Computed values

GGA-PBE gives KCuCrN2 (space group P-4m2) (on the lattice of KCuWN2) (remark: doubtful) a density of states within about 0.2 eV of the Fermi level of 0.371 states/eV per atom.